An In atom (neighbours O at 2.06, 2.07, 2.28, 2.29 and 2.40 Å; nearest metal Ga at 3.21 Å; 1.85 Å from the defect) at an O vacancy (charge +2; the missing O was bonded to 1 In, 1 Ga and 1 Zn; nearest metals In at 1.9 Å, Zn at 2.0 Å, Ga at 2.5 Å, Ga at 3.1 Å and Ga at 3.3 Å) in InGaZnO4 quenched into the amorphous state at 270 K ps⁻¹ was studied in HSE06 on r²SCAN geometries (remark: such values missed their lab check, which had only other elements; a learned potential made the glass), where its QCC C_Q for In-115 equals -341 MHz and its η_Q equals 0.52.